1. the gas-phase reaction Si(CH3)3(N(CH3)2) + Si(O)(OSiH3)2 → Si(CH3)3(OSi(OSiH3)2(N(CH3)2)), second reactant: a molecular model of a silanone, which is an Si=O; surface modeled: silica: ωB97M-V//ωB97X-D3(BJ) (remark: not checked against measurements) molar reaction enthalpy Δ_rH at T = 298 K -334.4 kJ mol⁻¹, Δ_rG(100 °C, 1 bar) -263.7 kJ mol⁻¹, Δ_rG(200 °C, 1 bar) -244.0 kJ mol⁻¹, Δ_rG(300 °C, 1 bar) -224.4 kJ mol⁻¹, Δ_rG(400 °C, 1 bar) -204.9 kJ mol⁻¹
2. 4-atom ruthenium cluster supported on β-Si₃N₄(101̄0) bearing 4.5 NH₂ and 4.5 NH per square nanometre, unreacted with the surface: GGA-PBEsol (remark: the same calculation in r2SCAN+rVV10 missed its lab check; may include a change of the surface itself) energy of the heaped or upright form less the flat-lying form -1.08 eV
3. amorphous indium gallium zinc oxide with an atomic ratio of In:Ga:Zn = 1:2:1, O atom (bonded to 2 Ga and 1 Zn at 1.82 to 1.97 Å), defect-free, quenched sample 3: r²SCAN (remark: such values missed their lab check; a learned potential made the glass) ¹⁷O quadrupolar coupling constant C_Q 5.34 MHz, electric-field-gradient (EFG) asymmetry η 0.47
4. uncovered (110) face of tungsten, surface W atom (bonded to H and 10 W, and to C and Si of the adsorbate; 0.1 Å above the adsorbate-free surface's top heavy atom; one of 2 alike) beside reacted SiHMe3 (split into C3H9Si (on W) and H (on W)), coverage 0.88 per nm²: PBEsol ΔSCF on r2SCAN+rVV10 geometries (remark: its lab check passed, but had no case like this; other products may be lower) Fermi-referenced W 4f7/2 XPS binding energy calibrated to a single measured peak 31.34 eV, E_B(W 4f7/2) − E_B(substrate W 4f7/2) -0.05 eV
5. CFCO* → CF* + CO* on Rh(211): rev-vdW-DF2 (remark: not checked against measurements) reaction energy for separately adsorbed reactants and products -0.99 eV
6. (100) 180° DW in the tetragonal phase of BaTiO₃, with a and b clamped to SrTiO3: r²SCAN (remark: the same calculation in r2SCAN+rVV10 missed its lab check) domain wall width (2ξ, tanh profile) 2.2 angstrom
7. clean (0001) facet of Ru, reaction HfCl4 → HfCl3* + Cl* at a full inhibitor layer of HCOOH (bound by HCOOH → CHO2* + ½ H2; 7.6 per nm²), 1.57 nm² cell: rev-vdW-DF2//r2SCAN+rVV10 (remark: not checked against measurements; from a constrained structure, not a true saddle; the inhibitors move aside, over an unknown barrier) ΔE_TS (vs. separated reactants) 0.49 eV, energy barrier with respect to the adsorbed state 1.20 eV, ΔE‡ shift of the TS level by the inhibitor (inhibited − uninhibited, best site on each) 2.81 eV
8. MoSi₂ (I4/mmm, tetragonal), Cu diffusion via vacancies, on Mo's site, paired with a vacancy of Mo: optB86b-vdW on r2SCAN geometries (remark: not checked against measurements; may not be converged with the cell's size) solute–vacancy binding energy (positive = attractive) 0.26 eV
9. hydrogen interstitial (H_i) in a-In-Ga-Zn-O with In:Ga:Zn = 2:1:1, mean over samples: HSE06 + transition-state theory with r2SCAN prefactors (remark: a learned potential made the glass; the activation energy is too high, to judge by measurements) log10 of the defect diffusion coefficient in cm²/s for charge state +1 at 100 °C -18.6, log10 of the defect diffusion coefficient in cm²/s for charge state +1 at 200 °C -14.9, log10 of the defect diffusion coefficient in cm²/s for charge state +1 at 300 °C -12.6, log10 of the defect diffusion coefficient in cm²/s for charge state +1 at 400 °C -10.9
10. perovskite SrTiO₃ with 1 Ti replaced by Zr in a supercell of 4 formula units, (001) film at +1% biaxial strain, space group P1, pseudocubic axes a ≤ b, single domain at 0 K and fixed strain: GGA-PBEsol (remark: the same calculation in r2SCAN+rVV10 missed its lab check; for one orientation of the dopants; the cell is polar, so this may be a frozen ferroelectric's response; r2SCAN+rVV10 missed a lab check of how strain shifts anatase's soft mode; omits the quantum motion that keeps real SrTiO3 non-polar) change in out-of-plane polarization from 0 to 1 MV/cm, for the softer sign of the field 5.78 μC/cm2, stored energy density at an out-of-plane field of 1 MV/cm in the softer direction 3.21 J/cm³
11. Si, divacancy, charge +1, spin 1/2, about C2h symmetry, nucleus: Si with 4 Si at 2.36 Å, 5.88 Å from the atom with the most spin, mean of 2 alike: HSE (remark: the ground state is unsure; not the lowest state that a search found; the isotropic part lacks core polarization) isotropic HFCC of ²⁹Si -10.2 MHz, anisotropic ²⁹Si hyperfine constant b (A∥ = a + 2b) -0.93 MHz
12. amorphous HfO2 with 6.7 OH per nm², reaction O-H* + Ru(EtCp)2 → O-Ru(EtCp)* + EtCpH (Ru(EtCp)2 = bis(ethylcyclopentadienyl)ruthenium) at a full inhibitor layer of trimethoxy(propyl)silane (bound by Si(nPr)(OMe)3 + H* → SiC5H13O2* + CH4O; 2.5 per nm²), 1.19 nm² cell, gas at 10 Pa: transition-state theory on rev-vdW-DF2//r2SCAN+rVV10 (remark: not checked against measurements; from a constrained structure, not a true saddle; one patch of a glass that a learned potential made; the final products' energy is unknown; with estimated vibrations) log₁₀ of the net reaction rate per surface site (s⁻¹) at 150 °C, side reactions ignored -50.0, log₁₀ of the net reaction rate per surface site (s⁻¹) at 250 °C, side reactions ignored -40.8, log₁₀ of the net reaction rate per surface site (s⁻¹) at 350 °C, side reactions ignored -34.6
13. hydrogenated amorphous SiCN with 21 atomic percent hydrogen (simulated as Si₄₆N₃₂C₂₆H₂₈), reaction Si-C + HF → Si-F + H-C of one molecule with one Si-C bond, at one 2.03 Å bond picked for a low transition state, with the attacked Si bonded to 2 N and 2 C, and the leaving C to 4 Si at angles of 112°, 121° and 131° to the bond, at the transition state: r2SCAN+rVV10 (remark: the glass is a bond-switching model) atoms-in-molecules (AIM) charge on the Si undergoing attack 2.78 e, q_Bader(leaving C) -2.33 e, Bader charge of the fluorine from the molecule -0.78 e, net Bader charge on the transferring H 0.52 e
14. CoSi (P2₁3, cubic), freestanding 1.1-nm-thick (100)-oriented thin film, 20 atomic layers, both faces Co/Si-terminated and cut 0.87 Å above the next Co/Si layer, with 5.2 H atoms/nm² adsorbed in an ordered layer on the top face, 300 K, current along the more conductive in-plane <100> axis: RPBE on rescaled r2SCAN geometries (remark: not checked against measurements; functionals differ widely on its moments) G_ball/W (ΔE_F = -0.2 eV) 3.94 G₀/nm, G_ball/W (ΔE_F = -0.1 eV) 3.73 G₀/nm, G_ball/W (ΔE_F = +0.1 eV) 4.08 G₀/nm, G_ball/W (ΔE_F = +0.2 eV) 3.79 G₀/nm
15. HF attack on a TiF₃-OTi(OH)₃ cluster representing TiO₂ with Ti–O bond rupture in aqueous medium, 3 further explicit waters, etchant at 1 mol/L, a path on which the metal first binds the new group: r2SCAN-D4/SMD//B3LYP-D4 (remark: this method missed its lab check; the change with temperature is unreliable; rough, as its top isn't a saddle; the metal has fewer neighbors than in many solids, so may react far more easily than its film; the metal may hold too few waters; ωB97M-V's barriers on metals are below measured ones; forms with a further bridge, which can be much lower, were left out) log10 of the pseudo-first-order Eyring rate constant per bond in s⁻¹ at 80 °C and 1 mol/L etchant 4.7
16. Cl substituting for Si at the coincidence interface of Si-terminated NiSi2(111) with Ti-terminated TiN(111), substituting for Si 1.0 Å from the interface plane, one solute atom per 0.88 nm², matched at 7:12 surface cells, rotated by 10.9°, TiN strained by -2.8% and -2.8%: r²SCAN (remark: not checked against measurements; an idealized interface, with no sites tried inside the TiN) solute binding energy relative to a substitutional site in bulk NiSi₂, negative if bound -0.69 eV
17. the reaction cyclo[C(C)CCHCHCH]* → CHCHCHC(C)C* on Ni/Si-terminated NiSi(111): rev-vdW-DF2 (remark: not checked against measurements; the surface itself rearranges) reaction energy for separately adsorbed reactants and products 1.12 eV
18. one Mo atom on free-standing pristine graphene, at 6% biaxial tension: RPBE on r2SCAN+rVV10 geometries (remark: not checked against measurements; assumes that the spin changes freely) permeation barrier across the sheet, referenced to the landing site 4.25 eV
19. TiAl₃ (I4/mmm, tetragonal), F interstitial defect, under 1 bar of F2, if no compound forms: RPBE on rescaled r2SCAN geometries (remark: not checked against measurements; beyond the dilute limit, so only a formal value) common logarithm of the equilibrium F-to-host atom ratio in solid solution at 100 °C 8.9, common logarithm of the equilibrium F-to-host atom ratio in solid solution at 400 °C 3.2, common logarithm of the equilibrium F-to-host atom ratio in solid solution at 800 °C 0.6
20. adsorbed CH₂CHC on Ir(111): rev-vdW-DF2 net charge of the adsorbed species by Bader analysis -0.39 e, adsorbate-induced work function change, one adsorbate per 1.03 nm² -0.50 eV, harmonic ν_max of the adsorbate 3028 cm-1
21. a (001) superlattice of perovskite SrTiO3 and LaAlO3, 3 and 1 cation planes in turn, stress-free, space group P4bm, pseudocubic axes a ≤ b, single domain at 0 K and fixed strain: GGA-PBEsol (remark: the same calculation in r2SCAN+rVV10 missed its lab check; omits the quantum motion that keeps real SrTiO3 non-polar) dielectric constant κ normal to the layers, averaged over the field range ±1 MV/cm 41.5, polarization induced by 1 MV/cm (normal to the layers, in the stiffer sense) 3.47 μC/cm², energy density stored at 1 MV/cm (normal to the layers, in the stiffer sense) 1.71 J/cm³, polarization induced by 1 MV/cm (normal to the layers, in the softer sense) 3.69 μC/cm², energy density stored at 1 MV/cm (normal to the layers, in the softer sense) 1.86 J/cm³
22. gas-phase oxidative addition Pt(CH3)2(cod) + CH4 → PtH(CH3)3(cod), cod: 1,5-cyclooctadiene: r2SCAN-D4//ωB97X-D3(BJ) (remark: the same calculation in ωB97M-V missed its lab check on transition metals' reaction enthalpies; the path may end in a higher isomer of the product) molar reaction enthalpy Δ_rH at T = 298 K 127.0 kJ mol⁻¹
23. an interstitial O2 molecule in amorphous In-Ga-Zn oxide (In:Ga:Zn = 1:4:1), at a site beside a void where it rests at charge 0 as a triplet O2 molecule, with O bonded to Zn at 2.37 Å, and O bonded to Zn at 2.50 Å, Fermi level at the conduction band minimum, against O2 gas: r²SCAN (remark: a learned potential made the glass; not checked against measurements, and a related check on crystals missed; without dispersion; one site in one model) formation energy in charge state 0 0.41 eV, formation energy in charge state -1 -0.30 eV, formation energy in charge state -2 -0.42 eV
24. amorphous indium gallium zinc oxide with an atomic ratio of In:Ga:Zn = 1:3:2, O atom (bonded to 2 Ga and 2 Zn at 1.91 to 2.01 Å), defect-free, quenched sample 3: r²SCAN (remark: such values missed their lab check; a learned potential made the glass) ¹⁷O quadrupolar coupling constant C_Q -2.43 MHz, electric-field-gradient (EFG) asymmetry η 0.52